Calculated properties

We ran r2SCAN on Sb migration by the vacancy mechanism in Mo2C in Pbcn (on Mo's site, paired with a vacancy of Mo, axes a < c < b) (remark: not checked against measurements; the host rearranges differently round the pair and the lone vacancy) and found that its solute–vacancy binding energy (positive = attractive) is 2.18 eV.
We ran HSE06-D3(BJ)//r²SCAN+rVV10 on the reaction Ga* + F* + Si(CH3)3(OCH3)(g) → Ga(OCH3)* + SiF(CH3)3(g) at a top Ga atom (originally bonded to 6 F) on GaF3 (01-12) facet at its site of sixfold coordination (2.01 nm² supercell) (remark: not checked against measurements; a state may be metastable) and found that its ΔE of ligand uptake is -0.74 eV.